Calculated properties

Crystal	Case	Functional	Remark	Result
2,2,6,6-tetramethyl-3,5-heptanedione (enol) adsorbed on β-Si3N4(0001) with 6.0 NH2 and 6.0 NH per nm²	0.67 intact molecules per nm²	r2SCAN+rVV10	-	net Bader charge of the adsorbate -0.01 e; VL shift upon adsorption -0.07 eV
cyclo[CCH2CHCHCHCH2CH2CH] adsorbed on Si-terminated IrSi(011) (axes b < a < c)	-	rev-vdW-DF2	-	net Bader charge of the adsorbate -1.18 e; change in work function due to adsorption of one adsorbate per 1.57 nm² -0.46 eV; harmonic ν_max of the adsorbate 3012 1/cm
H₂O/Cl/Si₀.₅Ge₀.₅(100)-(2×1) with 1 ML Cl, i.e. one Cl per surface dimer atom	0.82 intact molecules per nm²	r2SCAN+rVV10	one random arrangement of the alloy	net Bader charge of the adsorbate -0.02 e; VL shift upon adsorption -0.21 eV
cyclo[CH2CHCHCHCHCH] adsorbed on Al-terminated Al3Ti(110)	-	rev-vdW-DF2	-	net Bader charge of the adsorbate -0.73 e; change in work function due to adsorption of one adsorbate per 1.4 nm² -0.27 eV; harmonic ν_max of the adsorbate 3103 1/cm
SiF₂ on hydroxylated monoclinic HfO₂(-111) with 2.3 terminal and 2.3 bridging OH per nm²	0.76 intact molecules per nm²	r2SCAN+rVV10	-	net Bader charge of the adsorbate 0.13 e; VL shift upon adsorption 0.11 eV
SiMe3(NMe2) adsorbed on fluorinated rutile SnO2(110), with 4.7 terminal F and 4.7 bridging F per nm²	coverage 0.78 per nm², intact	r2SCAN+rVV10	the gap nearly closes, so it's sensitive to the cell and method; at best metastable, as a reacted form is lower in r2SCAN+rVV10	net Bader charge of the adsorbate 0.96 e; VL shift upon adsorption -3.20 eV; magnitude of the net Hirshfeld spin moment on the adsorbate 0.98 Bohr magnetons
CF₃CCHC(CF₃)O adsorbed on θ-CuAl₂(001) with Al termination	-	rev-vdW-DF2	the surface itself rearranges; some starts fell apart, so it may be short-lived	net Bader charge of the adsorbate -2.58 e; change in work function due to adsorption of one adsorbate per 1.83 nm² 0.44 eV; harmonic ν_max of the adsorbate 3028 1/cm
EtOH adsorbed on chlorinated rutile TiO2(110), with 2.6 terminal Cl and 2.6 bridging Cl per nm²	0.87 intact molecules per nm²	r2SCAN+rVV10	-	net Bader charge of the adsorbate 0.08 e; VL shift upon adsorption -0.58 eV
Zr(NMe2)4 adsorbed on α-quartz SiO2(0001) with 9.7 geminal silanols per nm²	0.70 intact molecules per nm²	r2SCAN+rVV10	at best metastable, as a reacted form is lower in r2SCAN+rVV10	net Bader charge of the adsorbate 0.03 e; VL shift upon adsorption -0.06 eV
HCOOH adsorbed on TiN(111), with a full layer of O in the places of the next N	coverage 1.08 per nm², intact	r2SCAN+rVV10	an idealized termination; at best metastable, as a reacted form is lower in r2SCAN+rVV10; a bond of the surface opens	net Bader charge of the adsorbate 0.06 e; work function change upon adsorption -1.88 eV
CH2CHC(O)CHCHCHCH adsorbed on Ni(111)	-	rev-vdW-DF2	close to its periodic image, so may depend on the cell's size	net Bader charge of the adsorbate -1.07 e; change in work function due to adsorption of one adsorbate per 0.85 nm² -0.91 eV; harmonic ν_max of the adsorbate 3045 1/cm
CH₃CH on the (10-11) surface of ruthenium	-	rev-vdW-DF2	some starts fell apart, so it may be short-lived	net Bader charge of the adsorbate -0.36 e; change in work function due to adsorption of one adsorbate per 0.93 nm² -0.47 eV; harmonic ν_max of the adsorbate 3011 1/cm
Ir(cyclo[CH2CHCHCHCHCH])(EtCp) adsorbed on Ir(111)	-	rev-vdW-DF2	-	net Bader charge of the adsorbate 0.12 e; change in work function due to adsorption of one adsorbate per 1.61 nm² -1.44 eV; harmonic ν_max of the adsorbate 3151 1/cm
NH adsorbed on Rh(111) already carrying 13.9 F adatoms per square nanometre	in-plane cell area 1.01 nm²	rev-vdW-DF2	-	net Bader charge of the adsorbate -0.30 e; adsorption-induced work function change -0.57 eV; harmonic ν_max of the adsorbate 3271 1/cm
adsorbed SiCH₃ on the Mo–Si-terminated t-MoSi₂(110) surface (t = tetragonal)	-	rev-vdW-DF2	-	net Bader charge of the adsorbate -0.16 e; change in work function due to adsorption of one adsorbate per 1.25 nm² -0.25 eV; harmonic ν_max of the adsorbate 3034 1/cm
CH₂CHC on Si-terminated Mo₃Si(110)	-	rev-vdW-DF2	-	net Bader charge of the adsorbate -1.84 e; change in work function due to adsorption of one adsorbate per 1.35 nm² -0.20 eV; harmonic ν_max of the adsorbate 3003 1/cm